Q: What does DLPNO-CCSD(T)/CBS//B3LYP-D4 plus ωB97M-V/SMD solvation with no outer waters give for the reaction of [Pt(OH)4(H2O)2] with C5H8O2 in water to give [Pt(C5H7O2)(OH)3(H2O)2] and H2O (ligand, in any protonation state: acetylacetonate) (remark: not checked against measurements, and ωB97M-V/SMD's mean absolute error on binding constants is 9.3 log units)?
A: The base-10 logarithm of the equilibrium constant at 25 °C is 9.2.